Simulation summary

1. Si(100)(2×1) with two F atoms per dimer (one on each Si), etch step (*Si)2(*SiF)Si• + Br2(g) → (*Si)2(*SiF)SiBr + Br(g) (the dangling bond taking Br from Br2), computational cell spanning 1.18 nm² in the surface plane: r2SCAN+rVV10 (remark: this method missed its lab check on barriers; no saddle was found; other bonds change too; semilocal DFT tends to lower or remove radicals' barriers) overall barrier height (greatest energy of any state above any preceding one, desorption steps included) 1.76 eV